Simulation summary

formula	space group	system	functional	remark	mean electron effective mass [electron masses]	experiment
Al₆N₂P₃As	Cm, #8	-	PBEsol	doubtful: the gap is so narrow that the bands may be inverted	0.16	-
ordered In₀.₅Ga₀.₂₅Al₀.₂₅P	R3m, #160	+0.8% biaxial strain in the (0001) plane	LDA	-	0.10	-
C₁₀H₁₂N₂O₈Te₂	P1̄, #2	-	MS2	-	2.20	-
Pb₂MnWO₆	C2/m, #12	-	r2SCAN	-	0.80	-
rhombohedral Bi₂Te₃	-	+2.4% uniaxial strain along [0001], other dimensions held	r2SCAN	-	0.13	unstrained Bi2Te3 (tetradymite, R-3m): electron mass 0.58 m_e (density-of-states)
TaCoSi	F4̄3m, #216	-	PBEsol	-	1.45	-
Sr2TaNO3	Immm	-	r2SCAN	doubtful	0.28	-
LaScH2I4	C2/m	-	vdW-DF-C09	-	1.60	-
Ba₂Al₂O₅	P4/mmm, #123	at 20 GPa	PBEsol	-	0.60	-
Te₂SeSO₈	Cm, #8	+0.5% uniaxial strain along [010]	PBEsol	-	0.49	-
InB₆Sb₇	R3, #146	-	HSE06	-	0.30	-
C5H7N11O6	P-1	at 1 GPa	vdW-DF-cx	doubtful	5.26	-
Cs₂CdSnTeSe₃	P2₁, #4	-	r2SCAN	-	0.89	-
MgIn2Se2Te2	C2	-1.2% biaxial strain in the (001) plane	PBEsol	-	0.13	-
ordered Mo₀.₅W₀.₅S₁.₇₅Te₀.₂₅	P3m1, #156	+0.8% uniaxial strain along [11-20]	HSE06+D3	-	0.38	-
LiCrS₂	C2/m, #12	-	LDA (VWN)	doubtful	0.58	-
SrGe₂Br₆	C2/m, #12	-	LDA	-	0.54	-
NaP₃O₈	C2/m, #12	-	r2SCAN	-	0.71	-
SiC	P3m1	-2% uniaxial strain along [1-100]	PBEsol	-	0.35	unstrained SiC (alpha, wurtzite, P63mc): electron mass 0.6 m_e (300 K)
C₂H₁₂Ga₂N₂	P2₁/c, #14	-	vdW-DF-cx	-	1.06	-
RbKNaSb	P6₃mc, #186	-	SOGGA	-	0.10	-
CsAgBr₂	P4/nmm, #129	-	r2SCAN	-	0.30	-
C3H6N8	P-1	+2% biaxial strain in the (001) plane, other dimensions held	HSE06+D3(BJ)	doubtful	3.95	-
NaS	Cmce, #64	-	r2SCAN	doubtful: it relaxed to a cell whose proportions differ from the given one's by over 8%	0.63	-